Crystal	Symmetry	Case	Functional	Remark	Result	experiment
ordered Na₀.₅Li₂.₅H₂At	C222	-	EV93	-	hole eff. mass (directional harmonic avg.) 0.856 m_0	-
6H-SiC	-	at 5 GPa	DFT (PBEsol)	-	min. optical phonon freq. at Γ (imag. as negative) 139.8 cm⁻¹; direction-averaged lattice contribution to the thermal conductivity at 300 K 402.2 W/(m·K); lattice contribution to the thermal conductivity normal to the c axis at 300 K 457.1 W/(m·K); lattice thermal conductivity κL along c at 300 K 292.5 W/(m·K); isotopically pure lattice thermal conductivity κ_pure at 300 K, averaged over x, y and z 458.0 W/(m·K)	SiC (6H, P63mc): thermal conductivity = 4.9 W/(cm K) (293 K, doping 1e17 cm-3); SiC (6H, P63mc) at ambient pressure: thermal conductivity = 4.9 W/(cm K) (in the basal plane, 298 K), thermal conductivity = 273 W/(m K) (single crystal, along c, 300 K, semi-insulating)
Co₂NiGe₂	R3m	+1.6% uniaxial strain along [11-20]	SevenNet-l3i5 (machine-learned potential)	-	E(ε) − E(0) 0.611 meV per atom; longitudinal stress in uniaxial tension (+) or compression (−) 1.011 GPa	-
AgO₂F₆	P-1	at 1 GPa	HSE06+D3(BJ)	doubtful: the cell isn't fully relaxed	min. optical phonon freq. at Γ (imag. as negative) 61.37 cm⁻¹	-
Li₄Sr₃Sn₂N₆	C2/m	-	hybrid DFT (HSE06)	-	highest Γ-point phonon frequency of the simulation cell 720.2 cm⁻¹	-
TiSiC₂	P-4m2	-1% uniaxial strain along [001]	mBJ	-	theoretical lowest direct bandgap 1.051 eV	-
CaHgO₂	P6₃/mmc	-	DFT (PBEsol)	-	average electron effective mass 0.58 m_0	-
MgSn5	R32	-	rev-vdW-DF2	-	average DOS within approximately ±0.2 eV of the Fermi level 0.532 states/eV per atom	-
YTi₃	Cmcm	-	PBEsol+DMFT	-	theoretical Eg 0.0 eV	-
LaZr₂Ir₂	I4/mmm	at 2 GPa	DFT (r2SCAN)	-	unit-cell edge length a 4.544 Å; lattice constant c 10.90 Å; ρ_calc 10.42 g/cm^3; mean NN distance 2.806 Å; shortest Zr nearest-neighbour distance 2.682 Å; largest Zr–ligand distance in the first coordination shell 2.682 Å	-
ilmenite-type LiNbO₃	-	+1% biaxial strain in the (0001) plane, other dimensions held	DFT (r2SCAN)	-	E(ε) − E(0) 2.288 meV per atom; average in-plane stress (σxx + σyy)/2 (tensile > 0) 3.229 GPa	-
Al₂CO	R-3m	+2% biaxial strain in the (11-20) plane	DFT (r2SCAN)	-	min. optical phonon freq. at Γ (imag. as negative) 143.9 cm⁻¹	-
Ba₃In₃Ge₂SbO₁₄	P321	-	DFT (PBEsol)	without LO-TO splitting	top zone-centre optical mode 768 cm⁻¹	-
PbSi₃	P-6m2	-	hybrid DFT (HSE06)	-	theoretical Eg 0.0 eV	-
ordered In₀.₅Ga₀.₅SeI	Cm	-	DFT (LDA)	-	cell volume per atom 31 Å³ per atom	-
ZrTi3Zn4	P4mm	-	DFT (r2SCAN)	-	average DOS within approximately ±0.2 eV of the Fermi level 0.779 states/eV per atom	-
MgYScPt₂	I-4m2	+1.5% biaxial strain in the (001) plane	DFT (r2SCAN)	-	unit-cell edge length a 4.188 Å; lattice constant c 12.02 Å; ρ_calc 8.637 g/cm^3; mean NN distance 2.779 Å; shortest Y nearest-neighbour distance 3.241 Å; largest Y–ligand distance in the first coordination shell 3.241 Å	-
CsCN	Pmmn	-	hybrid DFT (HSE06)	-	min. optical phonon freq. at Γ (imag. as negative) 29.86 cm⁻¹	-
Ga₂AlBP₄	P3m1	-	WC	-	cell volume per atom 18 Å³ per atom	-
In3GaSb4	P-4m2	-	hybrid DFT (HSE06)	-	bulk modulus 46 GPa	-
Ta3Ni	Pm-3n	-	MACE-MPA-0 (machine-learned potential)	-	Poisson's ratio νH in the Hill approximation 0.289; polycrystalline longitudinal elastic wave velocity vl 4.296 km s⁻¹; aggregate shear-wave velocity VS 2.340 km s⁻¹; Debye temperature (elastic) 307.5 K	-
Ca2LaAlN	P4/mmm	-	PET-MAD-S 1.6 (machine-learned potential)	-	bulk modulus 58 GPa	-
SnZrCl₆	R-3	+1.6% uniaxial strain along [0001]	DFT (LDA)	-	min. optical phonon freq. at Γ (imag. as negative) 52.61 cm⁻¹	-
ordered Mg₀.₅Hg₀.₂₅Zn₀.₂₅Te₀.₅Se₀.₅	Pmm2	-	PET-OMat-S (machine-learned potential)	-	bulk modulus 40 GPa	-